Calculated properties

crystal, system, method, remark, initial-state O 1s core-level binding energy shift relative to the O average in the defect-free film [eV], initial-state O 1s core-level binding energy shift relative to the same atom in the defect-free structure [eV]
reduced-density amorphous InGaZnO4 (ρ = 5.24 g cm⁻³), "O atom (bonded to 2 Ga and 1 Zn; 3.10 Å from the defect) at interstitial H (charge -1; as a hydroxyl; nearest metals Zn at 2.4 Å, Zn at 2.4 Å, Ga at 2.6 Å, In at 2.9 Å and In at 3.5 Å)", r2SCAN, "not checked against measurements; a learned potential made the glass; it may ionize in a larger cell; metals trap two of the electrons, and in HSE06 such forms are almost never as stable as charge +1; without the cell's charged background, about 0.2 eV higher per unit of positive charge; with the core hole its sign may differ", -0.01, 0.03